Computed values

formula & space group & case & method & remark & solute-vacancy binding energy (positive if they attract) [eV] \\
\hline
cubic TiN & Fm-3m, #225 & Pt diffusion by exchange with a vacancy, N-site substitutional–vacancy pair, vacancy also on the N site & r2SCAN meta-GGA & not checked against measurements & 0.05 \\
CuAl2 & I4/mcm & Ge migration by the vacancy mechanism, on Al's site, paired with a vacancy of Al & PBEsol on r²SCAN geometries & not checked against measurements & 0.11 \\